One Cl atom captured by the N monovacancy in Nb4N3 [I4/mmm, No. 139] (lowest-energy N site, Cl coordinated by 6 Nb and 8 N, vacancy formation energy included, Cl from HCl releasing H2, N referenced to the pure element) was studied in RPBE on rescaled r2SCAN geometries (remark: not checked against measurements), where its dissolution energy neglecting zero-point vibrations equals 4.93 eV and its dissolution energy with r2SCAN zero-point correction equals 4.95 eV. Within rev-vdW-DF2 on r2SCAN+rVV10 geometries, one Ar atom in glassy MgAl2O4 (min.-energy site, 1 cell, d(center–nearest atom) = 2.36 Å in pristine glass, min. contact d(Ar···Mg) = 2.55 Å) (remark: not checked against measurements; a learned potential made the glass; bonds of the glass change) is found to have an incorporation energy relative to the isolated gas species (negative if bound) of 0.82 eV.